DFT results

crystal	symmetry	case	functional	result
rhombohedral Ti3PtS8	R-3m, #166	-	AK13	harmonic mean of the directional hole effective masses 0.409 m0
rhombohedral Co2AgAl4	R-3m, #166	AFM, alternating (11-20) planes	DFT-r2SCAN	D(E) averaged from about 0.4 eV below to about 0.4 eV above E_F 0.426 states/eV per atom; highest spin moment of any atom 0.908 μB